Calculated properties

o-HfO₂ [Pca2₁, No. 29], O-Si pair (Oᵢ–Si_Hf), -1 charge state, S = 1/2, symmetry close to C1 by r²SCAN on HSE06 geometries (remark: this charge is never the stable one; the electron may be partly the host's own) -> sum of Hf atomic spin populations -0.02 electrons, sum of O atomic spin populations 1.02 electrons, sum of Si atomic spin populations 0.00 electrons